First-principles data

HSEsol run on rhombohedral Ga3Rh4Sc in R-3m, (10-10) face, film 3.7 angstroms in thickness (remark: doubtful) finished: electronic density of states near the Fermi level (within about 0.2 eV) = 0.447 states/eV per atom
HSE06 run on hexagonal AlV4MgC2 in P-6m2 finished: theoretical energy gap = 0.00 eV
PBEsol run on hexagonal Mo2NbTiN4 in P-6m2, neutral Va_Nb, 32 atoms per supercell finished: electronic density of states near the Fermi level (within about 0.4 eV) = 0.524 states/eV per atom
LDA run on Ti2Mo6CN3 in C2, neutral N vacancy (next to 6 Mo), 36-atom cell, from the pure elements (remark: doubtful: it includes the strain energy of another functional's geometry) finished: formation energy = 3.00 eV
PBEsol run on tetragonal Ag4Pd5 in I4/mmm finished: elastic modulus C33 = 201.0 GPa, elastic modulus C44 = 79.40 GPa, ν_H = 0.352, polycrystalline longitudinal sound velocity = 4.494 km/s, aggregate shear-wave velocity V_S = 2.145 km/s, Debye temperature derived from elastic moduli = 288.8 K
HSE06 run on orthorhombic sodium trithiophosphate (Na3POS3) in Cmc21, neutral P_i, 32 atoms per supercell finished: greatest distance moved by any host atom = 0.935 Å
PET-OMat-S (machine-learned potential) run on orthorhombic In4N2PSb in Amm2, Te_Sb, site fraction 1/4 finished: substitution energy = -0.60 eV
SCAN run on cubic Zr2PbBaO6 in Fm-3m finished: electron effective mass = 0.38 mₑ
MACE-MPA-0 (machine-learned potential) run on cubic SnAgPd2 in Fm-3m finished: enthalpy of formation = -0.38 eV atom⁻¹
MACE-MPA-0 (machine-learned potential) run on IrAlO4 in I41md finished: volume = 10.1 Å³ per atom
r2SCAN run on orthorhombic Sn4IrLi in Fmmm, Ag_Li, site fraction 1/4 finished: substitution energy = 1.36 eV
r2SCAN run on tetragonal Pd2Sc3 in P4/mbm finished: electronic density of states near the Fermi level (within about 0.2 eV) = 0.904 states/eV per atom
PBEsol run on hexagonal dititanium carbide (Ti2C) in P-62m finished: volume = 11.3 Å³ per atom
r2SCAN run on Ta2NbSi2 in P4/mbm finished: K_0 = 217 GPa
LDA run on cubic CrNb in Pm-3m, (1 1 0) face, film 8.7 angstroms in thickness finished: theoretical energy gap = 0.00 eV
GFN1-xTB (tight binding) run on trigonal MoWNbS6 in P3m1, Se_S (site 1 of 6), site fraction 1/24 (remark: doubtful: it relaxed to a cell whose proportions differ from the given one's by over 8%) finished: electronic density of states near the Fermi level (within about 0.4 eV) = 0.340 states/eV per atom